First-principles data

Within DFT-r2SCAN, Ti$_{8}$ON$_{4}$ (space group P$\bar{4}$m2) is found to have a percentage lattice strain Δa/a at 1% volume dilatation of 0.29 and a % change in c per 1% change in cell volume of 0.41.

SrCo$_{2}$Al$_{9}$ (space group P6/mmm) was studied in DFT-r2SCAN, where its percentage lattice strain Δa/a at 1% volume dilatation equals 0.33 and its % change in c per 1% change in cell volume equals 0.34.

Within DFT-r2SCAN, TiPdGe (space group P$\bar{6}$2m) is found to have a percentage lattice strain Δa/a at 1% volume dilatation of 0.30 and a % change in c per 1% change in cell volume of 0.40.

Within DFT-r2SCAN, NdNiAl (space group P$\bar{6}$2m) is found to have a percentage lattice strain Δa/a at 1% volume dilatation of 0.41 and a % change in c per 1% change in cell volume of 0.17.

La$_{3}$CuSiS$_{7}$ (space group P6$_{3}$) was studied in DFT-r2SCAN, where its percentage lattice strain Δa/a at 1% volume dilatation equals 0.32 and its % change in c per 1% change in cell volume equals 0.36.

Within DFT-r2SCAN, lanthanum yttrium oxide (space group Ibca) is found to have a percentage lattice strain Δa/a at 1% volume dilatation of 0.36, an axial strain ε$_{b}$ (%) at a volume strain of 1% of 0.33 and a % change in c per 1% change in cell volume of 0.31.

Within DFT-r2SCAN, K$_{3}$Pr(PO$_{4}$)$_{2}$ (space group P2$_{1}$/m) is found to have a percentage lattice strain Δa/a at 1% volume dilatation of 0.43, an axial strain ε$_{b}$ (%) at a volume strain of 1% of 0.37 and a % change in c per 1% change in cell volume of 0.21.

TaRu7 (space group P-6m2) was studied in DFT-r2SCAN, where its percentage lattice strain Δa/a at 1% volume dilatation equals 0.35 and its % change in c per 1% change in cell volume equals 0.30.

Within DFT-r2SCAN, BaSr$_{2}$F$_{6}$ (space group I4/mmm) is found to have a percentage lattice strain Δa/a at 1% volume dilatation of 0.35 and a % change in c per 1% change in cell volume of 0.30.

Within r²SCAN+rVV10, Sr$_{2}$Bi$_{2}$O$_{2}$Te$_{3}$ (space group C2/m) is found to have a percentage lattice strain Δa/a at 1% volume dilatation of 0.54, an axial strain ε$_{b}$ (%) at a volume strain of 1% of 0.22 and a % change in c per 1% change in cell volume of 0.36.

Ba$_{3}$Sc$_{2}$F$_{12}$ (space group P4/mbm) was studied in DFT-r2SCAN, where its percentage lattice strain Δa/a at 1% volume dilatation equals 0.35 and its % change in c per 1% change in cell volume equals 0.30.

Ba3TiO5 (space group I4/mcm) was studied in DFT-r2SCAN, where its percentage lattice strain Δa/a at 1% volume dilatation equals 0.40 and its % change in c per 1% change in cell volume equals 0.19.

Within DFT-r2SCAN, AlB2-type niobium diboride (space group P6/mmm) is found to have a percentage lattice strain Δa/a at 1% volume dilatation of 0.29 and a % change in c per 1% change in cell volume of 0.41.

Ho5Tl3 (space group P63/mcm) was studied in DFT-r2SCAN, where its percentage lattice strain Δa/a at 1% volume dilatation equals 0.26 and its % change in c per 1% change in cell volume equals 0.48.

Within DFT-r2SCAN, La$_{2}$N$_{2}$S (space group C2/c) is found to have a percentage lattice strain Δa/a at 1% volume dilatation of 0.32, an axial strain ε$_{b}$ (%) at a volume strain of 1% of 0.36 and a % change in c per 1% change in cell volume of 0.36.

Within DFT-r2SCAN, CaAu (space group Cmcm) is found to have a percentage lattice strain Δa/a at 1% volume dilatation of 0.53, an axial strain ε$_{b}$ (%) at a volume strain of 1% of 0.26 and a % change in c per 1% change in cell volume of 0.21.